Computed values

compound, space group, case, functional, remark, result
reaction 2 Ta(CH3O)5(g) + 11 [Al(CH3)2Cl]2(g) → Ta2Al(s) + 10 Al(CH3O)(CH3)2(g) + 11 Al(CH3)Cl2(g) + 13 CH3(g), -, -, ωB97M-V with measured sublimation enthalpies and rev-vdW-DF2's formation energy of the solid, this method missed its lab check, ΔH_rxn(298 K) 36.86 eV
Li1 Nb1 O3, R3c, "LiNbO₃ structure, under uniaxial tensile stress along [10-10]", DFT-r2SCAN, -, separation of the lithium–oxygen neighbours most extended by the load at 0% applied tensile strain 2.049 angstrom; separation of the lithium–oxygen neighbours most extended by the load at 1% applied tensile strain 2.068 angstrom; separation of the lithium–oxygen neighbours most extended by the load at 2.5% applied tensile strain 2.099 angstrom; separation of the lithium–oxygen neighbours most extended by the load at 5% applied tensile strain 2.160 angstrom; separation of the lithium–oxygen neighbours most extended by the load at 7.5% applied tensile strain 2.240 angstrom; separation of the lithium–oxygen neighbours most extended by the load at 8.8% applied tensile strain 2.346 angstrom
non-crystalline In₂O₃, -, "In atom (bonded to 5 O at 2.06 to 2.34 Å), non-defective cell, melt-quench realization 4", DFT-r2SCAN, "such values missed their lab check, which had only other elements; a learned potential made the glass", quadrupole coupling constant C_Q of ¹¹⁵In -194 MHz; quadrupolar asymmetry parameter η_Q 0.56
gas-phase dissociation Fe(CO)3(NCMe) → Fe(CO)3 + MeCN, -, NCMe: acetonitrile, ωB97M-V//ωB97X-D3(BJ), not checked against measurements, bond dissociation energy at 0 K 1.16 eV
substitutional O on the S sublattice next to an adjacent V_S in the same S sublayer of unsupported monolayer 2H-MoS₂, -, -, rev-vdW-DF2, not checked against measurements, zero-charge formation energy from gaseous O₂ and α-S 1.44 eV
gaseous GaHMe2, -, name: hydridodimethylgallium, B2GP-PLYP-D3(BJ)//ωB97X-D3(BJ), not checked against measurements, ionization energy (adiabatic) 8.87 eV
orthorhombic Sb2Se3, Pnma, "Er on Sb's site, on the 4c site with 6 Se neighbours at a mean 2.95 Å", DD-RSH-CAM, the carriers may be the host's own; a charge may not be stable; 4f levels left out, (+2/0) defect level above the top of the valence band 0.28 eV; (+2/0) defect level below the bottom of the conduction band 1.12 eV; (0/-2) defect level above the top of the valence band 1.32 eV; (0/-2) defect level below the bottom of the conduction band 0.08 eV
"dissociative electron ionisation of an isolated MoFCl₃ molecule giving neutral MoCl₃, F⁺ and 2 outgoing electrons", -, -, CCSD(T)//ωB97X-D3(BJ), not checked against measurements, thermochemical threshold E_th(0 K) 21.91 eV
Pd2Si, P-62m, "free-standing 0.96 nm diameter [0001] nanowire, 18 atoms per repeat, as Pd12Si6, 300 K, current along the wire", PBEsol + non-self-consistent spin-orbit coupling on rescaled r2SCAN geometries, not checked against measurements, ballistic Landauer conductance 6.61 G₀; Sharvin conductance per unit area 0.713 ×10¹⁵ S/m²; (G_bal/A)/(G_bal/A)_bulk 1.50; conductivity relative to bulk at the same constant relaxation time 1.23
amorphous HfO2 with 6.7 OH per nm², -, "reaction O-H* + Hf(NMe2)4 → O-Hf(NMe2)3* + HNMe2 (Hf(NMe2)4 = tetrakis(dimethylamido)hafnium) at a full inhibitor layer of methanesulfonic acid (bound by MeSO3H + OH* → CH3SO3* + H2O; 4.2 per nm²), 1.19 nm² cell", optB88-vdW//r2SCAN+rVV10, "not checked against measurements; a surface atom is drawn up, over an unknown barrier; from a constrained structure, not a true saddle; one patch of a glass that a learned potential made; the top may be a constrained point on the way into the layer", "transition-state energy relative to the separated reactants 0.15 eV; transition-state energy difference between the inhibited and uninhibited surfaces (inhibited − uninhibited, each at its best site) 2.16 eV"
amorphous Si₄₀O₄₀N₁₈C₁₀H₁₄ cell representing SiOCN with 11 at.% H, -, "reaction Si-O + H2O → Si-OH + H-O of one molecule with one Si-O bond, r(Si–O) = 1.67 Å, θ(Si–O–Si) = 172°, one bond selected for low E_product, attacked Si CN = 3 (O) + 1 (C), leaving O CN = 2 (Si)", transition-state theory on r2SCAN+rVV10, not checked against measurements; the glass is a bond-switching model; no tunnelling or back reaction, "log10 of the pre-exponential factor in s⁻¹ at 25 °C, including the zero-point contribution 12.3; log10 rate coefficient (s⁻¹, molecule already at the bond, 400 °C) -0.5; log₁₀ of the pseudo-first-order rate constant per bond in s⁻¹, in equilibrium with gas at 1 bar and 400 °C -2.9; log10 of the pre-exponential factor in s⁻¹ at 400 °C, including the zero-point contribution 11.5; log10 rate coefficient (s⁻¹, molecule already at the bond, 900 °C) 4.3; log₁₀ of the pseudo-first-order rate constant per bond in s⁻¹, in equilibrium with gas at 1 bar and 900 °C 0.4"
diamond cubic Si, Fd-3m, "N-vacancy pair (N_Si–V_Si), charge 0, Cs symmetry, local vibrational mode: the 2nd highest of 2", HSE06 at r2SCAN's lattice, -, harmonic wavenumber for a supercell of 64 lattice sites with single-k-point sampling 678 cm^-1
elementary step cyclo[CH(O)CHCHCHCHCH]* → cyclo[CCHCH(O)CHCHCH]* + H* on the Ir(111) surface, -, -, rev-vdW-DF2, this method missed its lab check, E_a from the adsorbed reactant 1.03 eV
α-cristobalite SiO2(101) with 4.9 single silanols per nm², -, "etch step (*O)2SiF2 + HBr(g) → (*O)SiBrF2 + *OH (HBr breaking the Si-O back bond; once the site has reacted with 1 HF), 1.63 nm² cell", transition-state theory on HSE06-D3(BJ)//r2SCAN+rVV10 with a CCSD(T) cluster correction, r2SCAN+rVV10 missed its lab check on barriers, log10 of the reaction rate per free site in s⁻¹ from the gas phase at 1 Torr and 25 °C -21.3; log10 of the reaction rate per free site in s⁻¹ from the gas phase at 1 Torr and 250 °C -11.4; log10 of the reaction rate per free site in s⁻¹ from the gas phase at 1 Torr and 600 °C -6.0; common logarithm of the rate coefficient in s⁻¹ for crossing the barrier from the adsorbed state at 25 °C -17.8; common logarithm of the rate coefficient in s⁻¹ for crossing the barrier from the adsorbed state at 250 °C -5.0; common logarithm of the rate coefficient in s⁻¹ for crossing the barrier from the adsorbed state at 600 °C 1.7
"initially bare Si0.5Ge0.5(100), with buckled dimers (p(2×2)), after adsorbing 9.8 Br per nm²", -, "removal of one surface atom as SiBr3(g), lateral cell area of 1.23 nm²", r2SCAN+rVV10, "not checked against measurements; a rebuilt layer, which a real surface needn't reach; an upper bound; one random arrangement of the alloy", "E_rem, lowest value among the sites found, any ligands sourced from the surface 1.96 eV"
"SiMeCl3 adsorbed on Ru(0001), with a full layer of H in fcc hollows", -, molecularly adsorbed at 0.99 per nm², vdW-DF2, not checked against measurements, "adsorption energy, defined as E(adsorbate/surface) − E(surface) − E(free adsorbate) -0.38 eV"
reaction Ti(CH3CH(CH2)CH3)CpCl2* → TiCpCl2* + CH3CH(CH2)CH3* on Al-terminated Al3Ti(110), -, -, rev-vdW-DF2, this method puts whole depositions too far uphill, "reaction energy E_rxn, non-interacting separate adsorbates -0.80 eV"
"o-ZrO₂ (Pca2₁, polar)", -, "(011) film, equibiaxial strain +3%, single domain, long axis labelled 1, polarization axis labelled 3 with its sense taken from the fluorite parent", r2SCAN+rVV10, not checked against measurements, elastic constant C11 191 GPa; elastic constant C22 334 GPa; elastic constant C33 341 GPa; elastic constant C23 99 GPa; elastic constant C13 37 GPa; elastic constant C12 63 GPa
gaseous OsOF3, -, name: trifluorooxoosmium, ωB97M-V//ωB97X-D3(BJ), -, lowest-energy spin multiplicity 2
interstitial H in a-InGaZnO₄ cooled at a rate of 3 K ps⁻¹, -, "H attached to In at a distance of 1.70 Å, q = -1, no O closer to H than the one at 2.77 Å", DFT-r2SCAN, a learned potential made the glass; this method's wavenumbers just missed their lab check, maximum harmonic vibrational wavenumber of H 1843 cm^-1; net Bader charge of H -0.32 e
polar orthorhombic Hf₀.₅Zr₀.₅O₂ with Ti substituting for 9.38% of the cations, -, "zero stress, single Zr₁₅Hf₁₄Ti₃O₆₄ SQS, single domain, axis 1 ∥ long axis, axis 3 ∥ P (fluorite reference)", r2SCAN+rVV10, not checked against measurements, "piezoelectric tensor component d33 -4.1 pm/V; piezoelectric tensor component d31 -11.6 pm/V; piezoelectric tensor component d32 -3.2 pm/V; piezoelectric tensor component d15 -7.0 pm/V; piezoelectric tensor component d24 5.9 pm/V; piezoelectric strain coefficient d33,f of a laterally clamped film, along c -6.80 pm/V"
reaction intermediate for Ge–Si bond cleavage by F⁻ in Ge(SiH₃)(OH)₂-SiH₃ (SiGe cluster model) in aqueous solution, -, "6 further explicit waters, etchant at 1 mol/L, direct path with no adduct; at this point: with the bond broken and a new group on the center", ωB97M-V/SMD//B3LYP-D4, -, central Ge atomic charge (IAO) 1.35 e; IAO partial charge of the leaving silicon atom -0.26 e; Ge-F WBO (newly formed bond) 0.59
vapor-phase elimination of atomic F from SiHF₂Br to give SiHFBr, -, -, ωB97M-V//ωB97X-D3(BJ), not checked against measurements, bond dissociation energy at 0 K 6.77 eV
the gas-phase dissociative electron attachment e⁻ + PMe → P + CH3⁻, -, -, r2SCAN-D4//ωB97X-D3(BJ), not checked against measurements, thermochemical threshold E_th(0 K) 2.81 eV